Simulation summary

Formula  Space group  Case  Functional  Remark  Result
IrSrO₃  P6₃mc, #186  -  vdW-DF-cx  -  density of states within about 0.4 eV of the Fermi level 0.441 states/eV per atom
B20 PtAl  P213  Pd substituting for Al, 1 in 16  PET-OMat-S (machine-learned potential)  -  substitution energy 1.79 eV
Pb₃Sr₅F  Fmmm, #69  -  r2SCAN+SOC  -  density of states within about 0.4 eV of the Fermi level 0.481 states/eV per atom
Sc₆Mg₂N  Fm3̄m, #225  -  PBEsol  -  bulk modulus 65 GPa
TeAsI  P21/m  neutral Te vacancy, 24-atom cell, from the pure elements  SevenNet-0+D3(BJ) (machine-learned potential)  -  formation energy 0.83 eV
Sn₃GaZr₅  P6₃/mcm, #193  Ta_Zr defect (8-fold site), 1 in 20  r²SCAN  -  lattice constant a 8.675 Å; lattice constant c 5.870 Å; mean distance from the doped site to its 8 nearest neighbours 2.992 Å; change in volume per atom -0.851 %
TaPt5  Cmmm  (010) surface, 11.8 Å film  r2SCAN+SOC  -  calculated band gap 0.00 eV
GaCoRhFe  F4̄3m, #216  Sn_Ga defect, 1 in 8  PBEsol  -  net spin moment of the cell 39.14 μB; largest spin moment on one atom 3.012 μB
MoTa₄  R3̄m, #166  -  PBEsol+DMFT  -  largest lasting moment of a d shell in the paramagnet 0.086 μB; largest instantaneous moment of a d shell 1.718 μB; mass enhancement of the quasiparticles 1.015
cobalt chromate  C2/c, #15  Nb_Cr defect, 1 in 6  B1WC  -  calculated widest gap near the Fermi level 0.863 eV; calculated gap between filled and empty levels 0.827 eV; net spin moment of the cell 19 μB; largest spin moment on one atom 2.847 μB
CrPd4  I4/m  -  PBEsol  not the ground state  magnetic moment 0.61 μB/atom
Mg2AgGaSeS3  Cm  -  HSE06  -  volume 23.0 Å³/atom